r2SCAN+rVV10//rev-vdW-DF2 gives Ti(CH3)Cl3(ads) → Ti(CH2)Cl3(ads) + H(ads) on C54 TiSi2(111) (Si termination, N(CH3)2 precoverage 3.7 nm⁻²) (A = 1.36 nm²) (remark: the same calculation in rev-vdW-DF2 missed its lab check on clean surfaces' barriers; the barrier may be far too high, as the path may not begin at the reactant's lowest pose) a reaction barrier measured from the adsorbed reactant of 1.27 eV and a transition-state level on the energy profile, with the gas-phase reactant as zero of 0.68 eV.
rev-vdW-DF2 predicts that Al(CH3)3* → Al(CH3)2* + CH3* on (CH3)3CN/Mo(321) ((CH3)3CN precoverage = 3.0 nm⁻²) (A = 1.67 nm²) (remark: this method missed its lab check on clean surfaces' barriers; it may split as it lands; the layer has a lower arrangement that the search missed; the layer rearranges into a higher form than its reference, and a lower one may exist; the search may have missed a lower arrangement of the layer) has a reaction barrier measured from the adsorbed reactant of 0.18 eV.
RPBE//rev-vdW-DF2 predicts that the elementary step SiH2Cl2* → SiH2Cl* + Cl* on the EtCp-precovered (3.4 per nm²) Si-terminated CoSi2(111) surface (A = 1.49 nm²) (remark: the layer has a lower arrangement that the search missed; only an estimate, as no saddle converged; the reactant is unbound in this method, so this means little) has a reaction barrier measured from the adsorbed reactant of 2.61 eV.
RPBE//rev-vdW-DF2 gives the surface reaction CH2CHCHCO_ads → CH2CCHCO_ads + H_ads on RuAl(110), Al/Ru termination a reaction barrier measured from the adsorbed reactant of 0.54 eV and a transition-state level on the energy profile, with the gas-phase reactant as zero of -0.79 eV.